First-principles data

[a constant relaxation time in r2SCAN] ZnB2S4 (I-4, tetragonal), temperature: 300, doping: 19: CRTA Seebeck coefficient α at 300 K for 10¹⁹ cm⁻³ electron doping = -228 μV K⁻¹, thermoelectric power from the band structure alone for 10¹⁹ holes/cm³ at 300 K = 482 μV K⁻¹
[Boltzmann transport at a constant relaxation time (r2SCAN's bands fitted to HSE06's, without spin-orbit coupling)] sulvanite-type Cu3TaSe4 (P-43m, cubic), temperature: 300, bands: hse06, doping: 19: CRTA Seebeck coefficient α at 300 K for 10¹⁹ cm⁻³ electron doping = -416 μV K⁻¹, electron inertial (conductivity) effective mass at 300 K for n = 10¹⁹ cm⁻³ = 1.05 m0, electron Fermi-surface complexity factor (carrier density 10¹⁹ cm⁻³, T = 300 K) = 3.8, peak thermoelectric power factor (PF) for electrons at 300 K with a constant relaxation time of 10 fs = 15.5 μW/(cm K²), peak thermoelectric power factor (PF) for electrons along the most favorable axis at 300 K with a constant relaxation time of 10 fs = 15.5 μW/(cm K²), n-type power factor anisotropy at 300 K (best-axis peak over worst-axis value at the same doping) = 1.0
[a constant relaxation time in r2SCAN with spin-orbit coupling] LuHI2 (R3m, rhombohedral), temperature: 300, doping: 19: CRTA Seebeck coefficient α at 300 K for 10¹⁹ cm⁻³ electron doping = -430 μV K⁻¹, thermoelectric power from the band structure alone for 10¹⁹ holes/cm³ at 300 K = 327 μV K⁻¹
[a constant relaxation time in r2SCAN with spin-orbit coupling] Pt2TeI2 (I-4m2), temperature: 300, doping: 19: CRTA Seebeck coefficient α at 300 K for 10¹⁹ cm⁻³ electron doping = -250 μV K⁻¹, thermoelectric power from the band structure alone for 10¹⁹ holes/cm³ at 300 K = 465 μV K⁻¹